Task: estimate the r2SCAN+D4 result for AgCu2Ga intermetallic in #123 (+2% biaxial strain parallel to (001)).
Answer: electronic DOS in a window of about ±0.2 eV centered on the Fermi energy 0.259 states/eV per atom and average Fermi velocity 11.03 10⁵ m/s

Q: What does r2SCAN+D3(BJ) give for cubic SrTiO3 (uniaxial strain ∥ [001]: +2%)?
A: The total energy per atom referenced to zero strain is 4.311 meV per atom and the σ_uniaxial (tensile > 0) is 5.691 GPa.

Task: estimate the PBEsol result for Ag3Cd3Sn2 intermetallic in #25.
Answer: first-shell Sn bond distance (max.) 3.463 angstrom

Task: estimate the SevenNet-l3i5 (machine-learned potential) result for Pt3NiGe2Si2 in #6 (-1.5% biaxial strain parallel to (001)).
Answer: total energy per atom referenced to zero strain 3.006 meV per atom and average in-plane stress (tensile positive) -2.098 GPa